DFT results

Within r²SCAN+rVV10, the In2S3 analogue of monolayer α-In2Se3 (at -4% biaxial strain, in a form with sixfold metals and the middle anion centred (AbCaB), on the polar form's lattice) (remark: not checked against measurements) is found to have a ΔE_tot w.r.t. the polar polymorph of -136.80 meV per 5-atom cell.
Within DFT (r2SCAN), the Ga2S3 analogue of monolayer α-In2Se3 (in a form with sixfold metals and the middle anion centred (AbCaB), on its own relaxed lattice) (remark: not checked against measurements) is found to have a ΔE_tot w.r.t. the polar polymorph of 442.23 meV per 5-atom cell.
monolayer α-In2Se3 (at +4% biaxial strain, in a form that is polar, but stacked as AbBaC, on the polar form's lattice) was studied in DFT (PBEsol) (remark: not checked against measurements), where its ΔE_tot w.r.t. the polar polymorph equals 4.00 meV per 5-atom cell.
Within DFT (r2SCAN), the Ga2Se3 analogue of monolayer α-In2Se3 (in a form with sixfold metals and the middle anion centred (AbCaB), on its own relaxed lattice) (remark: not checked against measurements) is found to have a ΔE_tot w.r.t. the polar polymorph of 473.11 meV per 5-atom cell.